Calculated properties

Crystal, Space group, System, Method, Result
orthorhombic ZrTiTa2N4, No. 25, -1% biaxial strain parallel to (001), r2SCAN meta-GGA, longest Ti–X distance (X = first-shell neighbor) 2.249 Å; (001) out-of-plane strain 0.597 %
monoclinic ZrW2TiC4, No. 12, +1.6% biaxial strain parallel to (001), r2SCAN meta-GGA, longest Ti–X distance (X = first-shell neighbor) 2.232 Å; (001) out-of-plane strain -1.147 %
orthorhombic TiMoAs2, No. 26, +2% [001] uniaxial strain, r2SCAN meta-GGA, longest Ti–X distance (X = first-shell neighbor) 2.944 Å; mean transverse normal strain -0.617 %
monoclinic Ti6CSe2, No. 12, -2.4% biaxial strain parallel to (001), r2SCAN meta-GGA, longest Ti–X distance (X = first-shell neighbor) 2.683 Å; (001) out-of-plane strain 2.252 %
ZrTiTe4, P2/m, +2% uniaxial strain along [001], r2SCAN+D3(BJ), longest Ti–X distance (X = first-shell neighbor) 2.813 Å; mean transverse normal strain -0.419 %
orthorhombic Ti2CrCN2, No. 42, P = 8 GPa, r2SCAN meta-GGA, longest Ti–X distance (X = first-shell neighbor) 2.159 Å; dilatation ΔV/V -2.682 %
monoclinic TiVRh, No. 13, P = 5 GPa, r2SCAN meta-GGA, longest Ti–X distance (X = first-shell neighbor) 3.221 Å; dilatation ΔV/V -2.538 %
monoclinic Ca2Ti2SnO8, No. 12, +1.5% [001] uniaxial strain, HSE06 hybrid DFT, longest Ti–X distance (X = first-shell neighbor) 2.113 Å; mean transverse normal strain -0.490 %